* B1 Y2 in R-3m: PBEsol lowest optical phonon at the zone centre (negative if imaginary) 110.0 cm⁻¹
* BaIn2AgZn in I4mm, on the lattice of BaMg2AgZn: r²SCAN lowest optical phonon at the zone centre (negative if imaginary) 71.73 cm⁻¹
* Ac1 Cl1 S1 in F-43m, +1% equibiaxial strain in (111), other strain components zero: r²SCAN lowest optical phonon at the zone centre (negative if imaginary) 143.2 cm⁻¹, mean electronic relative permittivity 4.286, long-wavelength refractive index (mean over directions) 2.070, birefringence (extraordinary less ordinary index) 0.001
* K4NiP2S8 in P-1: PBEsol lowest optical phonon at the zone centre (negative if imaginary) 36.13 cm⁻¹
* Ga2Al2AsBi3 in P3m1: PET-OMat-S (machine-learned potential) (remark: metallic, and in good metals electrons carry most of the heat; the lattice part leaves out scattering by electrons, so may be too high) lowest optical phonon at the zone centre (negative if imaginary) 27.26 cm⁻¹, mean lattice thermal conductivity at 300 K 5.862 W/(m K), lattice thermal conductivity across the c axis at 300 K 6.196 W/(m K), lattice thermal conductivity along the c axis at 300 K 5.192 W/(m K), mean lattice thermal conductivity at 300 K with a single isotope of each element 5.874 W/(m K)
* Ag1 Ca1 Cu1 Y1 in F-43m: MACE-MPA-0 (machine-learned potential) lowest optical phonon at the zone centre (negative if imaginary) 66.41 cm⁻¹
* Pb2 Sn1 Te4 Zn1 in Pm: MACE-MPA-0 (machine-learned potential) lowest optical phonon at the zone centre (negative if imaginary) 18.39 cm⁻¹
* Ca1 Hf1 O6 Sb2 in R3, in the CaSb2TiO6 lattice: PBEsol lowest optical phonon at the zone centre (negative if imaginary) 92.12 cm⁻¹, mean electronic relative permittivity 5.088, long-wavelength refractive index (mean over directions) 2.256, birefringence (extraordinary less ordinary index) -0.087